- InF3 (Cmcm): DFT-r2SCAN nearest-neighbour bond length d(In–F) 2.07 Å